Computed values

Calculations on the etch step (*O)2SiF2 + Cl2(g) → (*O)SiClF2 + *OCl (Cl2 breaking the Si-O back bond) on low-quartz SiO₂ (0001) surface covered with geminal silanols at 9.7 OH groups per nm² (simulation box with 1.44 nm² in-plane area) with HSE06-D3(BJ)//r2SCAN+rVV10 with a CCSD(T) cluster correction (remark: r2SCAN+rVV10 missed its lab check on barriers; a ligand bridges two atoms, which the equation doesn't show; a lower path may exist) yield an E_a (reverse) of 0.70 eV.

Calculations on the reaction AsH2* + H* → AsH* + H2(g) (elimination from an adsorbed fragment; the group's H leaves with the other site's H) at neighbouring atoms of two dimers in one row (Si-AsH2 and Si-H) on otherwise H-covered Si(001)-2×1 (2.36 nm² cell) with r2SCAN+rVV10 (remark: not checked against measurements; a spin crossing wasn't calculated; its electronic state is in doubt; the path's product lies well above the lowest; the saddle may be that of another motion) yield a reverse barrier height with respect to the products in their adsorbed state of 0.04 eV.